{"compound": "MoSi2(001)/Si(110) interface with Bi substituted for Si", "system": "1.59×10¹⁴ per cm²", "method": "HSE06", "remark": "an idealized interface; the same calculation in r2SCAN failed its lab check", "electron barrier [eV]": 0.44, "hole barrier [eV]": 0.71}
{"compound": "Pt_Ti at the C54-TiSi2(311)/Si(111) interface", "system": "1.3×10¹⁴ per cm²", "method": "HSE06", "remark": "another sort of site lies lower; an idealized interface; the same calculation in r2SCAN failed its lab check", "electron barrier [eV]": 0.45, "hole barrier [eV]": 0.70}
{"compound": "YIn on AlN(0001)", "method": "r2SCAN with HSE06 band edges", "remark": "this method failed its lab check", "electron barrier [eV]": 3.06, "hole barrier [eV]": 2.55}
{"compound": "Lu3Si5 in contact with AlAs(001)", "method": "r2SCAN with HSE06 band edges", "remark": "this method failed a lab check: a barrier's change between two contacts on one III–V crystal; this method failed a lab check: a barrier's change between two nitrides or other such compounds on Si or Ge", "electron barrier [eV]": 0.53, "hole barrier [eV]": 1.47}
{"compound": "ZrH2(112) (I4/mmm)/Zr3GeO8(001) (I-42m) stack", "method": "r2SCAN+rVV10 with HSE06 band edges", "remark": "this method failed a lab check: a barrier's change between two metals on one substrate", "electron barrier [eV]": 1.59, "hole barrier [eV]": 4.13}
{"compound": "Ca in contact with Si(110)", "measured": "Ca on Si: Schottky barrier for electrons 0.4 eV (300 K, n-type; average where reported values spread)", "method": "r2SCAN with HSE06 band edges", "electron barrier [eV]": 0.57, "hole barrier [eV]": 0.55}
{"compound": "Ta(110) (Im-3m)/BaCu4S3(021) (Cmcm) stack", "method": "r2SCAN+rVV10 with HSE06 band edges", "remark": "this method failed a lab check: a barrier's change between two metals on one substrate", "electron barrier [eV]": -0.15, "hole barrier [eV]": 1.02}
{"compound": "1L-SnO in contact with Sn(100)", "method": "r2SCAN+rVV10 with HSE06 band edges", "remark": "this method failed a lab check: a barrier's change between two contacts, against spectra", "electron barrier [eV]": 1.749, "hole barrier [eV]": 2.24}
{"compound": "Zr5Ge3 on Ge(110)", "method": "r2SCAN with HSE06 band edges", "electron barrier [eV]": 0.55, "hole barrier [eV]": 0.10}
{"compound": "RhO2 in contact with Ga2AsSb(001)", "method": "r2SCAN with HSE06 band edges", "remark": "this method failed its lab check", "electron barrier [eV]": 0.62, "hole barrier [eV]": -0.20}
{"compound": "Hf2Ga3 in contact with CdS(000-1)", "method": "r2SCAN with HSE06 band edges", "remark": "this method failed its lab check", "electron barrier [eV]": 0.83, "hole barrier [eV]": 1.33}
{"compound": "Pm-3m YMg(100) on P63/mmc SrAgP(10-10)", "method": "r2SCAN+rVV10 with HSE06 band edges", "remark": "this method failed a lab check: a barrier's change between two metals on one substrate", "electron barrier [eV]": 0.89, "hole barrier [eV]": 0.05}
{"compound": "PdZn in contact with 3C-SiC(110)", "method": "r2SCAN with HSE06 band edges", "remark": "this method failed its lab check", "electron barrier [eV]": 0.79, "hole barrier [eV]": 1.43}
{"compound": "interstitial F at the Er3Si5(0001)/Si(111) interface", "system": "1.3×10¹⁴ per cm²", "method": "HSE06", "remark": "an idealized interface; the same calculation in r2SCAN failed its lab check", "electron barrier [eV]": 0.17, "hole barrier [eV]": 0.98}
{"compound": "LaCu2 in contact with InAs(100)", "method": "r2SCAN with HSE06 band edges", "remark": "this method failed its lab check", "electron barrier [eV]": -0.67, "hole barrier [eV]": 0.92}
{"compound": "TaIr3(100) (Pm-3m)/Cu3TaS4(100) (P-43m) stack", "method": "r2SCAN+rVV10 with HSE06 band edges", "remark": "this method failed a lab check: a barrier's change between two metals on one substrate", "electron barrier [eV]": 1.20, "hole barrier [eV]": 1.65}